Computed values

decomposition of surface-bound CH₄ to surface-bound CH₃ and H on Ru(0001) with 5.9 coadsorbed I atoms per nm², lateral cell area: 1.02 nm²
functional: harmonic transition-state theory on r2SCAN+rVV10//rev-vdW-DF2
remark: the same calculation in rev-vdW-DF2 missed its lab check on clean surfaces' barriers
log10 k_fwd (s⁻¹) at 200 °C: 4.2
log10 k_fwd (s⁻¹) at 300 °C: 5.3
log10 k_fwd (s⁻¹) at 400 °C: 6.0
log10(k_rev/s⁻¹) at 300 °C, per site at unit coverages: 9.2
log10 of the reactive uptake coefficient at 300 °C, excluding site blocking by the layer: -4.9